Relaxed structures from a DFT study of these cases:
- H2 adsorbed on Cu2O(100) with 5.6 bridging OH per nm² (a model of copper's native oxide), carrying the product of O-H* + Ru(acac)2(CO)2 → O-Ru(acac)(CO)2* + Hacac
- the reaction Ru(acac)(CO)2* + H2 → RuH(CO)2* + Hacac on Cu2O(100) with 5.6 bridging OH per nm² (a model of copper's native oxide), carrying the product of O-H* + Ru(acac)2(CO)2 → O-Ru(acac)(CO)2* + Hacac

They can include metastable forms and reference structures, such as a clean host or a free molecule. Learned potentials proposed many of the starting structures, and made any amorphous part.

A slab (C7Cu64H22O44Ru), relaxed in r2SCAN+rVV10 with the first 56 atoms held:
138
Lattice="11.9648 0 0 0 11.9648 0 0 0 27.5" pbc="T T F"
H 2.984 0.804 6.008
H 8.967 0.816 6.012
H 5.975 3.802 6.002
H 11.955 3.81 6.005
H 2.991 6.791 6.003
H 8.97 6.787 6
H -0.001 9.783 6.015
H 5.982 9.79 6.003
O 5.976 2.989 6.521
O 11.957 2.994 6.521
O 2.989 5.976 6.522
O 8.971 5.975 6.521
O 5.98 8.975 6.521
O 11.962 8.967 6.53
O 2.984 11.954 6.526
O 8.966 11.963 6.525
Cu 1.565 0.014 7.71
Cu 4.402 0.014 7.711
Cu 7.549 0.019 7.712
Cu 10.384 0.017 7.71
Cu 1.411 3.013 7.706
Cu 4.558 3.011 7.706
Cu 7.394 3.013 7.707
Cu 10.54 3.014 7.707
Cu 1.57 6.001 7.706
Cu 4.406 5.999 7.708
Cu 7.552 5.999 7.706
Cu 10.388 6.001 7.708
Cu 1.416 8.988 7.714
Cu 4.563 8.997 7.706
Cu 7.397 8.995 7.708
Cu 10.542 8.988 7.713
O 5.975 0.001 8.656
O 2.984 2.988 8.651
O 8.967 2.99 8.653
O 5.98 5.982 8.652
O 11.962 5.983 8.652
O 2.992 8.972 8.655
O 8.968 8.971 8.656
O 11.957 11.963 8.655
Cu 2.983 1.487 9.714
Cu 5.978 1.505 9.71
Cu 8.969 1.488 9.714
Cu 11.958 1.503 9.708
Cu 2.985 4.491 9.708
Cu 5.98 4.481 9.716
Cu 8.97 4.493 9.71
Cu 11.96 4.482 9.714
Cu 2.989 7.469 9.715
Cu 5.978 7.486 9.708
Cu 8.969 7.469 9.718
Cu 11.961 7.485 9.71
Cu 2.986 10.476 9.71
Cu 5.977 10.464 9.718
Cu 8.969 10.476 9.71
Cu 11.958 10.46 9.715
O 0.06 2.99 10.776
O 5.921 2.991 10.786
O 2.989 5.976 10.791
O 8.971 5.979 10.788
O 0.004 8.97 10.794
O 5.999 8.97 10.797
O 2.962 11.961 10.794
O 8.954 11.962 10.795
Cu 7.44 2.962 11.812
Cu 10.509 2.951 11.802
Cu 10.482 5.994 11.839
Cu 1.511 2.974 11.901
Cu 4.458 2.979 11.898
Cu 1.509 5.986 11.883
Cu 4.475 5.985 11.877
Cu 7.47 5.988 11.851
Cu 4.501 8.949 11.867
Cu 1.478 8.96 11.888
Cu 7.488 9.013 11.884
Cu 10.487 8.999 11.873
Cu 1.479 11.937 11.885
Cu 4.458 11.931 11.864
Cu 7.45 11.942 11.853
Cu 10.455 11.951 11.855
O 8.981 2.914 12.808
O 0 6.003 12.928
O 5.984 5.993 12.933
O 2.993 8.924 12.918
O 8.999 9.076 12.947
O 5.959 11.918 12.928
O 11.937 11.917 12.94
O 2.983 2.967 12.995
Cu 9.013 4.483 13.739
Cu 11.873 1.578 13.803
Cu 8.967 7.439 13.772
Cu 3.061 1.379 13.907
Cu 8.863 1.425 13.858
Cu 5.972 1.548 13.851
Cu 5.999 4.406 13.859
Cu 11.918 4.424 13.857
Cu 3.008 4.548 13.922
Cu 2.986 7.376 13.905
Cu 6.021 7.549 13.909
Cu 0.054 10.329 13.88
Cu 5.987 10.356 13.902
Cu 3.03 10.483 13.881
Cu 0.007 7.517 13.973
Cu 8.879 10.579 13.981
O 8.98 5.937 14.847
O 6 2.977 15.035
O 11.766 2.989 14.998
O 0.222 8.946 15.047
O 8.566 0.071 15.053
O 2.972 5.968 15.098
O 5.96 8.954 15.108
O 3.074 11.902 15.058
H 9.783 6.018 15.38
H 6.842 2.963 15.507
H 3.904 11.883 15.55
H 0.538 2.933 15.618
H 3.78 5.981 15.626
H 6.743 8.969 15.679
H 9.099 0.048 15.863
Ru 11.017 9.809 16.431
C 11.956 11.404 16.412
O 0.51 0.454 16.562
O 9.915 8.014 16.587
H 7.71 6.147 16.91
H 6.95 11.82 17.096
C 8.864 7.896 17.297
O 9.434 10.845 17.322
H 9.278 5.827 17.645
C 8.426 6.505 17.654
C 8.048 8.955 17.736
C 8.32 10.322 17.667
C 11.845 9.411 17.999
C 7.25 11.31 18.018
H 7.119 8.673 18.214
H 6.377 10.835 18.46
H 7.951 6.492 18.634
H 7.648 0.103 18.695
O 0.461 9.174 18.963

A slab (C7Cu64H24O44Ru), relaxed in r2SCAN+rVV10 with the first 56 atoms held:
140
Lattice="11.9648 0 0 0 11.9648 0 0 0 27.5" pbc="T T F"
H 2.984 0.804 6.008
H 8.967 0.816 6.012
H 5.975 3.802 6.002
H 11.955 3.81 6.005
H 2.991 6.791 6.003
H 8.97 6.787 6
H -0.001 9.783 6.015
H 5.982 9.79 6.003
O 5.976 2.989 6.521
O 11.957 2.994 6.521
O 2.989 5.976 6.522
O 8.971 5.975 6.521
O 5.98 8.975 6.521
O 11.962 8.967 6.53
O 2.984 11.954 6.526
O 8.966 11.963 6.525
Cu 1.565 0.014 7.71
Cu 4.402 0.014 7.711
Cu 7.549 0.019 7.712
Cu 10.384 0.017 7.71
Cu 1.411 3.013 7.706
Cu 4.558 3.011 7.706
Cu 7.394 3.013 7.707
Cu 10.54 3.014 7.707
Cu 1.57 6.001 7.706
Cu 4.406 5.999 7.708
Cu 7.552 5.999 7.706
Cu 10.388 6.001 7.708
Cu 1.416 8.988 7.714
Cu 4.563 8.997 7.706
Cu 7.397 8.995 7.708
Cu 10.542 8.988 7.713
O 5.975 0.001 8.656
O 2.984 2.988 8.651
O 8.967 2.99 8.653
O 5.98 5.982 8.652
O 11.962 5.983 8.652
O 2.992 8.972 8.655
O 8.968 8.971 8.656
O 11.957 11.963 8.655
Cu 2.983 1.487 9.714
Cu 5.978 1.505 9.71
Cu 8.969 1.488 9.714
Cu 11.958 1.503 9.708
Cu 2.985 4.491 9.708
Cu 5.98 4.481 9.716
Cu 8.97 4.493 9.71
Cu 11.96 4.482 9.714
Cu 2.989 7.469 9.715
Cu 5.978 7.486 9.708
Cu 8.969 7.469 9.718
Cu 11.961 7.485 9.71
Cu 2.986 10.476 9.71
Cu 5.977 10.464 9.718
Cu 8.969 10.476 9.71
Cu 11.958 10.46 9.715
O 8.986 -0.001 10.792
O 0.012 2.992 10.784
O 5.967 2.99 10.792
O 2.966 5.975 10.787
O 9.042 5.976 10.797
O 5.888 8.969 10.783
O 11.954 8.972 10.793
O 3.009 11.961 10.791
Cu 7.477 2.984 11.844
Cu 4.473 5.952 11.84
Cu 7.526 5.96 11.842
Cu 7.402 8.952 11.812
Cu 10.428 8.975 11.821
Cu 10.49 0.009 11.857
Cu 1.491 2.961 11.87
Cu 4.481 2.958 11.875
Cu 10.488 2.994 11.856
Cu 1.514 6.034 11.911
Cu 10.535 6.025 11.89
Cu 1.447 8.981 11.91
Cu 4.418 8.957 11.888
Cu 4.505 11.942 11.863
Cu 7.486 11.948 11.856
Cu 1.532 11.951 11.881
O 0.03 0.011 12.929
O 2.98 2.915 12.941
O 8.983 2.992 12.903
O 5.997 5.93 12.869
O 8.905 8.962 12.852
O 5.998 11.927 12.939
O 0.046 6.108 13.01
O 2.936 8.958 12.982
Cu 11.919 1.614 13.829
Cu 6.045 4.377 13.847
Cu 9.039 4.569 13.836
Cu 8.988 7.404 13.823
Cu 6.021 7.49 13.838
Cu 8.89 10.535 13.811
Cu 3.152 1.361 13.902
Cu 8.974 1.432 13.866
Cu 6.047 1.554 13.861
Cu 0.022 4.495 13.884
Cu 3.051 4.492 13.871
Cu 3.073 7.349 13.858
Cu 6.047 10.329 13.863
Cu 11.673 10.433 13.871
Cu 3.165 10.524 13.904
Cu 11.749 7.665 13.972
O 11.896 3.037 15.015
O 3.078 5.919 15.035
O 9.094 5.988 15.018
O 6.082 8.893 15.043
O 11.281 9.08 15.017
O 8.783 11.961 14.995
O 6.087 2.974 15.054
O 3.292 11.923 15.104
H 9.992 6.02 15.379
H 6.946 2.972 15.496
H 3.901 5.924 15.538
H 6.948 8.852 15.474
H 4.184 11.93 15.475
H 0.723 2.99 15.565
H 9.459 11.835 15.676
O 0.77 0.325 16.617
H 7.428 11.022 16.622
O 2.687 8.455 16.732
C 0.474 11.185 16.665
C 1.597 8.8 16.771
Ru 11.809 9.442 16.922
O 9.887 10.27 17.098
O 10.995 7.561 17.302
C 8.826 9.633 17.425
H 10.232 5.233 17.598
C 9.784 7.327 17.621
C 7.597 10.484 17.559
H 8.492 5.61 17.694
C 8.741 8.264 17.676
H 6.716 9.9 17.816
C 9.487 5.909 18.017
H 7.769 7.88 17.955
H 7.774 11.241 18.327
H 0.284 9.302 18.654
H 11.712 9.927 18.653
H 9.536 5.834 19.107

A slab (C7Cu64H24O44Ru), relaxed in r2SCAN+rVV10 with the first 56 atoms held:
140
Lattice="11.9648 0 0 0 11.9648 0 0 0 27.5" pbc="T T F"
H 2.984 0.804 6.008
H 8.967 0.816 6.012
H 5.975 3.802 6.002
H 11.955 3.81 6.005
H 2.991 6.791 6.003
H 8.97 6.787 6
H -0.001 9.783 6.015
H 5.982 9.79 6.003
O 5.976 2.989 6.521
O 11.957 2.994 6.521
O 2.989 5.976 6.522
O 8.971 5.975 6.521
O 5.98 8.975 6.521
O 11.962 8.967 6.53
O 2.984 11.954 6.526
O 8.966 11.963 6.525
Cu 1.565 0.014 7.71
Cu 4.402 0.014 7.711
Cu 7.549 0.019 7.712
Cu 10.384 0.017 7.71
Cu 1.411 3.013 7.706
Cu 4.558 3.011 7.706
Cu 7.394 3.013 7.707
Cu 10.54 3.014 7.707
Cu 1.57 6.001 7.706
Cu 4.406 5.999 7.708
Cu 7.552 5.999 7.706
Cu 10.388 6.001 7.708
Cu 1.416 8.988 7.714
Cu 4.563 8.997 7.706
Cu 7.397 8.995 7.708
Cu 10.542 8.988 7.713
O 5.975 0.001 8.656
O 2.984 2.988 8.651
O 8.967 2.99 8.653
O 5.98 5.982 8.652
O 11.962 5.983 8.652
O 2.992 8.972 8.655
O 8.968 8.971 8.656
O 11.957 11.963 8.655
Cu 2.983 1.487 9.714
Cu 5.978 1.505 9.71
Cu 8.969 1.488 9.714
Cu 11.958 1.503 9.708
Cu 2.985 4.491 9.708
Cu 5.98 4.481 9.716
Cu 8.97 4.493 9.71
Cu 11.96 4.482 9.714
Cu 2.989 7.469 9.715
Cu 5.978 7.486 9.708
Cu 8.969 7.469 9.718
Cu 11.961 7.485 9.71
Cu 2.986 10.476 9.71
Cu 5.977 10.464 9.718
Cu 8.969 10.476 9.71
Cu 11.958 10.46 9.715
O 0.087 2.99 10.774
O 5.897 2.992 10.785
O 2.999 5.977 10.792
O 8.978 5.979 10.788
O 6 8.97 10.8
O 11.933 8.97 10.794
O 2.962 11.961 10.792
O 8.962 11.961 10.794
Cu 7.428 2.969 11.789
Cu 10.525 2.952 11.78
Cu 10.491 5.982 11.839
Cu 7.454 11.949 11.845
Cu 1.522 2.975 11.918
Cu 4.448 2.984 11.915
Cu 1.52 5.981 11.883
Cu 4.485 5.99 11.88
Cu 7.481 5.992 11.857
Cu 1.445 8.963 11.881
Cu 4.489 8.954 11.854
Cu 7.478 9.01 11.905
Cu 10.455 8.989 11.886
Cu 1.484 11.937 11.887
Cu 4.46 11.943 11.859
Cu 10.462 11.956 11.854
O 8.982 2.916 12.76
O 0.013 5.978 12.929
O 5.994 6.001 12.937
O 2.97 8.932 12.895
O 5.964 11.945 12.919
O 11.944 11.924 12.942
O 2.984 2.971 13.027
O 8.979 9.061 12.982
Cu 9.032 4.467 13.72
Cu 8.859 1.427 13.809
Cu 11.849 1.576 13.817
Cu 8.994 7.415 13.801
Cu 3.082 1.376 13.924
Cu 5.996 1.569 13.855
Cu 6.025 4.417 13.867
Cu 11.9 4.403 13.864
Cu 3.019 4.562 13.935
Cu 2.992 7.391 13.89
Cu 6.002 7.562 13.907
Cu 11.932 10.333 13.879
Cu 5.954 10.378 13.883
Cu 3.043 10.483 13.868
Cu 11.875 7.5 13.959
Cu 8.883 10.58 14
O 8.996 5.895 14.857
O 8.559 0.097 15.033
O 6.051 2.991 15.046
O 11.724 2.979 15.021
O 0.048 8.936 15.034
O 2.985 5.994 15.096
O 5.891 8.978 15.088
O 3.105 11.889 15.059
H 9.777 5.962 15.422
H 6.906 2.98 15.497
H 3.941 11.86 15.54
H 0.493 2.922 15.645
H 3.794 6.015 15.621
H 6.642 9.028 15.699
H 9.094 0.121 15.841
H 9.329 2.892 16.446
Ru 10.892 9.856 16.424
C 11.941 11.383 16.424
O 9.637 8.165 16.527
O 0.552 0.4 16.583
H 7.512 6.388 16.569
H 8.895 2.805 17.049
H 6.995 0.21 17.232
C 8.572 8.114 17.228
O 9.41 10.996 17.361
C 7.99 6.755 17.481
H 8.788 6.05 17.715
C 7.869 9.221 17.735
C 8.264 10.561 17.715
C 11.692 9.365 17.982
C 7.295 11.626 18.131
H 6.921 9.008 18.212
H 7.265 6.777 18.292
H 6.407 11.215 18.606
H 7.785 0.37 18.799
O 0.288 9.064 18.94

A slab (C7Cu64H22O44Ru), relaxed in r2SCAN+rVV10 with the first 56 atoms held:
138
Lattice="11.9648 0 0 0 11.9648 0 0 0 27.5" pbc="T T F"
H 2.984 0.804 6.008
H 8.967 0.816 6.012
H 5.975 3.802 6.002
H 11.955 3.81 6.005
H 2.991 6.791 6.003
H 8.97 6.787 6
H -0.001 9.783 6.015
H 5.982 9.79 6.003
O 5.976 2.989 6.521
O 11.957 2.994 6.521
O 2.989 5.976 6.522
O 8.971 5.975 6.521
O 5.98 8.975 6.521
O 11.962 8.967 6.53
O 2.984 11.954 6.526
O 8.966 11.963 6.525
Cu 1.565 0.014 7.71
Cu 4.402 0.014 7.711
Cu 7.549 0.019 7.712
Cu 10.384 0.017 7.71
Cu 1.411 3.013 7.706
Cu 4.558 3.011 7.706
Cu 7.394 3.013 7.707
Cu 10.54 3.014 7.707
Cu 1.57 6.001 7.706
Cu 4.406 5.999 7.708
Cu 7.552 5.999 7.706
Cu 10.388 6.001 7.708
Cu 1.416 8.988 7.714
Cu 4.563 8.997 7.706
Cu 7.397 8.995 7.708
Cu 10.542 8.988 7.713
O 5.975 0.001 8.656
O 2.984 2.988 8.651
O 8.967 2.99 8.653
O 5.98 5.982 8.652
O 11.962 5.983 8.652
O 2.992 8.972 8.655
O 8.968 8.971 8.656
O 11.957 11.963 8.655
Cu 2.983 1.487 9.714
Cu 5.978 1.505 9.71
Cu 8.969 1.488 9.714
Cu 11.958 1.503 9.708
Cu 2.985 4.491 9.708
Cu 5.98 4.481 9.716
Cu 8.97 4.493 9.71
Cu 11.96 4.482 9.714
Cu 2.989 7.469 9.715
Cu 5.978 7.486 9.708
Cu 8.969 7.469 9.718
Cu 11.961 7.485 9.71
Cu 2.986 10.476 9.71
Cu 5.977 10.464 9.718
Cu 8.969 10.476 9.71
Cu 11.958 10.46 9.715
O 5.933 2.988 10.791
O 11.943 2.991 10.786
O 3.034 5.977 10.789
O 9.086 5.979 10.781
O 0.036 8.972 10.787
O 5.806 8.972 10.799
O 3.051 11.958 10.783
O 8.967 11.962 10.788
Cu 1.551 0.05 11.814
Cu 10.497 0.024 11.815
Cu 7.447 2.989 11.836
Cu 10.423 3.004 11.832
Cu 4.551 5.971 11.836
Cu 7.58 5.986 11.824
Cu 7.355 8.971 11.796
Cu 10.452 8.982 11.794
Cu 1.448 3.006 11.896
Cu 4.443 2.981 11.875
Cu 1.574 5.96 11.898
Cu 10.577 5.972 11.87
Cu 1.482 8.872 11.922
Cu 4.523 11.95 11.87
Cu 7.479 11.943 11.87
Cu 4.372 8.931 11.989
O 8.901 8.981 12.79
O 0.062 0.072 12.853
O 8.933 3.012 12.916
O 6.08 5.974 12.868
O 2.946 2.991 12.96
O 0.098 5.956 12.975
O 5.991 11.925 12.959
O 2.885 8.831 13.119
Cu 11.764 10.425 13.703
Cu 3.167 1.4 13.85
Cu 8.952 1.409 13.833
Cu 11.708 1.634 13.772
Cu 6.167 4.387 13.81
Cu 8.989 7.443 13.811
Cu 6.106 7.551 13.829
Cu 11.734 7.586 13.785
Cu 8.985 10.519 13.804
Cu 6.083 1.552 13.877
Cu 11.719 4.385 13.856
Cu 3.418 4.497 13.898
Cu 8.98 4.607 13.858
Cu 6.057 10.348 13.889
Cu 3.349 7.279 14.006
Cu 2.941 10.344 14.137
O 11.431 9.044 14.816
O 6.155 2.991 15.035
O 11.38 2.976 15.008
O 8.969 6.046 15.035
O 3.234 11.94 15.022
O 8.915 11.933 15.001
O 3.788 5.848 15.102
O 6.067 8.932 15.07
H 4.735 5.858 15.3
H 6.987 2.968 15.524
H 4.078 11.903 15.49
H 1.407 4.851 15.64
H 9.786 6.077 15.553
H 6.884 8.947 15.584
H 9.698 11.94 15.565
H 0.068 2.894 15.713
O 1.401 7.442 15.986
Ru 1.037 9.516 16.053
C 0.709 11.318 16.176
O 0.46 0.464 16.372
C 1.328 5.192 16.68
C 0.79 6.589 16.711
H 2.349 5.196 17.064
C 2.555 9.758 17.117
H 0.71 4.506 17.258
C 11.64 6.851 17.515
O 11.595 9.242 17.524
O 3.506 9.903 17.748
C 11.126 8.109 17.853
H 11.175 6.003 18
H 9.085 7.638 18.267
C 9.913 8.168 18.741
H 9.629 9.202 18.92
H 10.115 7.674 19.693

A slab (C2Cu64H16O42Ru), relaxed in r2SCAN+rVV10 with the first 56 atoms held:
125
Lattice="11.9648 0 0 0 11.9648 0 0 0 27.5" pbc="T T F"
H 2.984 0.804 6.008
H 8.967 0.816 6.012
H 5.975 3.802 6.002
H 11.955 3.81 6.005
H 2.991 6.791 6.003
H 8.97 6.787 6
H -0.001 9.783 6.015
H 5.982 9.79 6.003
O 5.976 2.989 6.521
O 11.957 2.994 6.521
O 2.989 5.976 6.522
O 8.971 5.975 6.521
O 5.98 8.975 6.521
O 11.962 8.967 6.53
O 2.984 11.954 6.526
O 8.966 11.963 6.525
Cu 1.565 0.014 7.71
Cu 4.402 0.014 7.711
Cu 7.549 0.019 7.712
Cu 10.384 0.017 7.71
Cu 1.411 3.013 7.706
Cu 4.558 3.011 7.706
Cu 7.394 3.013 7.707
Cu 10.54 3.014 7.707
Cu 1.57 6.001 7.706
Cu 4.406 5.999 7.708
Cu 7.552 5.999 7.706
Cu 10.388 6.001 7.708
Cu 1.416 8.988 7.714
Cu 4.563 8.997 7.706
Cu 7.397 8.995 7.708
Cu 10.542 8.988 7.713
O 5.975 0.001 8.656
O 2.984 2.988 8.651
O 8.967 2.99 8.653
O 5.98 5.982 8.652
O 11.962 5.983 8.652
O 2.992 8.972 8.655
O 8.968 8.971 8.656
O 11.957 11.963 8.655
Cu 2.983 1.487 9.714
Cu 5.978 1.505 9.71
Cu 8.969 1.488 9.714
Cu 11.958 1.503 9.708
Cu 2.985 4.491 9.708
Cu 5.98 4.481 9.716
Cu 8.97 4.493 9.71
Cu 11.96 4.482 9.714
Cu 2.989 7.469 9.715
Cu 5.978 7.486 9.708
Cu 8.969 7.469 9.718
Cu 11.961 7.485 9.71
Cu 2.986 10.476 9.71
Cu 5.977 10.464 9.718
Cu 8.969 10.476 9.71
Cu 11.958 10.46 9.715
O 6.037 2.991 10.786
O 11.913 2.989 10.782
O 2.994 5.979 10.789
O 8.973 5.977 10.795
O 0.001 8.969 10.792
O 5.897 8.97 10.791
O 2.998 11.961 10.795
O 9.013 11.962 10.79
Cu 1.46 2.982 11.819
Cu 4.524 3 11.82
Cu 1.494 5.966 11.844
Cu 7.405 8.968 11.841
Cu 10.446 8.963 11.832
Cu 4.5 0.003 11.856
Cu 7.508 2.991 11.89
Cu 10.454 2.984 11.897
Cu 4.483 5.983 11.863
Cu 7.48 5.99 11.87
Cu 10.468 5.969 11.869
Cu 1.492 9.006 11.864
Cu 4.427 8.978 11.906
Cu 1.525 11.958 11.891
Cu 7.517 11.959 11.855
Cu 10.5 11.961 11.878
O 2.991 3.005 12.825
O 6.012 0.011 12.904
O 0.014 5.952 12.925
O 5.976 5.997 12.931
O 8.925 8.964 12.867
O 8.981 2.99 12.991
O 2.941 9.024 12.998
O 0.033 11.951 12.955
Cu 3.133 1.491 13.84
Cu 2.965 4.545 13.811
Cu 8.968 1.398 13.907
Cu 0.001 1.558 13.897
Cu 6.02 1.586 13.854
Cu 0.006 4.385 13.883
Cu 5.994 4.424 13.876
Cu 8.972 4.579 13.908
Cu 8.961 7.417 13.855
Cu 11.827 7.522 13.87
Cu 5.926 7.566 13.876
Cu 5.952 10.411 13.86
Cu 11.796 10.36 13.866
Cu 8.956 10.518 13.853
Cu 2.854 7.465 13.971
Cu 3.061 10.585 14.007
O 5.957 2.998 15.047
O 2.852 5.933 15.008
O 11.587 8.936 14.964
O 5.784 8.995 15.029
O 3.222 0.142 15.075
O 11.906 2.976 15.074
O 8.901 6.019 15.06
O 8.886 11.921 15.056
H 4.072 0.148 15.534
H 2.245 10.039 15.525
H 0.722 2.973 15.642
H 6.744 3.005 15.605
H 3.59 5.943 15.63
H 9.676 6.038 15.635
H 9.657 11.901 15.636
H 6.481 8.982 15.696
Ru 1.355 8.814 15.963
C 2.889 8.201 16.805
O 3.814 7.76 17.338
C 0.976 9.777 17.461
O 0.775 10.412 18.401

A slab (C2Cu64H16O42Ru), relaxed in r2SCAN+rVV10 with the first 56 atoms held:
125
Lattice="11.9648 0 0 0 11.9648 0 0 0 27.5" pbc="T T F"
H 2.984 0.804 6.008
H 8.967 0.816 6.012
H 5.975 3.802 6.002
H 11.955 3.81 6.005
H 2.991 6.791 6.003
H 8.97 6.787 6
H -0.001 9.783 6.015
H 5.982 9.79 6.003
O 5.976 2.989 6.521
O 11.957 2.994 6.521
O 2.989 5.976 6.522
O 8.971 5.975 6.521
O 5.98 8.975 6.521
O 11.962 8.967 6.53
O 2.984 11.954 6.526
O 8.966 11.963 6.525
Cu 1.565 0.014 7.71
Cu 4.402 0.014 7.711
Cu 7.549 0.019 7.712
Cu 10.384 0.017 7.71
Cu 1.411 3.013 7.706
Cu 4.558 3.011 7.706
Cu 7.394 3.013 7.707
Cu 10.54 3.014 7.707
Cu 1.57 6.001 7.706
Cu 4.406 5.999 7.708
Cu 7.552 5.999 7.706
Cu 10.388 6.001 7.708
Cu 1.416 8.988 7.714
Cu 4.563 8.997 7.706
Cu 7.397 8.995 7.708
Cu 10.542 8.988 7.713
O 5.975 0.001 8.656
O 2.984 2.988 8.651
O 8.967 2.99 8.653
O 5.98 5.982 8.652
O 11.962 5.983 8.652
O 2.992 8.972 8.655
O 8.968 8.971 8.656
O 11.957 11.963 8.655
Cu 2.983 1.487 9.714
Cu 5.978 1.505 9.71
Cu 8.969 1.488 9.714
Cu 11.958 1.503 9.708
Cu 2.985 4.491 9.708
Cu 5.98 4.481 9.716
Cu 8.97 4.493 9.71
Cu 11.96 4.482 9.714
Cu 2.989 7.469 9.715
Cu 5.978 7.486 9.708
Cu 8.969 7.469 9.718
Cu 11.961 7.485 9.71
Cu 2.986 10.476 9.71
Cu 5.977 10.464 9.718
Cu 8.969 10.476 9.71
Cu 11.958 10.46 9.715
O 6.003 2.989 10.79
O 11.944 2.989 10.789
O 3.003 5.98 10.789
O 8.984 5.978 10.792
O 5.914 8.97 10.79
O 11.958 8.97 10.788
O 2.989 11.961 10.793
O 8.988 11.962 10.793
Cu 1.498 8.968 11.839
Cu 7.421 8.966 11.841
Cu 10.44 8.967 11.828
Cu 1.499 0.023 11.861
Cu 4.478 0.006 11.866
Cu 7.491 0 11.862
Cu 10.48 0.011 11.875
Cu 1.48 2.995 11.851
Cu 4.507 2.994 11.852
Cu 7.484 2.979 11.881
Cu 10.466 2.981 11.883
Cu 10.479 5.948 11.864
Cu 1.51 5.951 11.853
Cu 4.49 5.96 11.863
Cu 7.493 5.959 11.864
Cu 4.443 8.976 11.899
O 0.02 0.034 12.944
O 5.983 0.012 12.916
O 2.996 3.014 12.891
O 0.024 5.918 12.921
O 5.989 5.934 12.92
O 8.933 8.963 12.879
O 8.975 2.976 12.958
O 2.946 8.989 12.975
Cu 5.98 7.509 13.849
Cu 11.843 7.516 13.822
Cu 5.967 10.401 13.848
Cu 8.98 1.399 13.896
Cu 2.973 1.462 13.864
Cu 5.965 1.569 13.888
Cu 11.959 1.592 13.914
Cu 5.971 4.379 13.893
Cu 11.956 4.375 13.91
Cu 2.983 4.564 13.872
Cu 8.977 4.555 13.894
Cu 8.973 7.401 13.851
Cu 11.843 10.408 13.857
Cu 8.977 10.52 13.853
Cu 2.897 7.452 13.983
Cu 2.864 10.538 13.974
O 11.596 8.949 14.883
O 8.913 5.992 15.049
O 5.85 8.953 14.975
O 2.855 0.069 15.058
O 5.891 2.972 15.086
O 11.863 2.986 15.12
O 2.884 5.96 15.069
O 8.92 11.927 15.051
H 9.688 6.005 15.623
H 9.697 11.912 15.624
H 3.595 0.047 15.677
H 0.668 2.99 15.702
H 6.67 2.968 15.655
H 3.635 5.972 15.675
H 6.528 8.966 15.66
Ru 1.391 9.006 15.859
C 3.029 9.439 16.618
H 0.787 9.976 16.932
C 1.225 7.676 17.08
O 3.985 9.795 17.158
O 1.116 6.831 17.855
